Crystal & Case & Theory & Remark & Result \\
\hline
gaseous Ru(CO)2(NH3)⁺ & doublet, cation of: amminedicarbonylruthenium & ωB97X-D3(BJ) & - & q_Hirshfeld(Ru) 0.53 e; minimum Hirshfeld charge on a single CO ligand 0.06 e; highest Hirshfeld charge on any carbonyl ligand 0.08 e; Hirshfeld charge of the ammine ligand 0.34 e; unpaired spin population on ruthenium from Hirshfeld analysis 0.98; minimum Hirshfeld spin population on a single CO ligand 0.00 \\
gaseous RuO2F⁺ & triplet, cation of: fluorodioxoruthenium & ωB97X-D3(BJ) & a ground state's spin is unsure & q_Hirshfeld(Ru) 1.24 e; minimum Hirshfeld charge on a single O atom -0.07 e; maximum Hirshfeld partial charge among the O atoms -0.04 e; q_Hirshfeld(F) -0.12 e; unpaired spin population on ruthenium from Hirshfeld analysis 1.34; min. Hirshfeld spin on one O atom -0.04 \\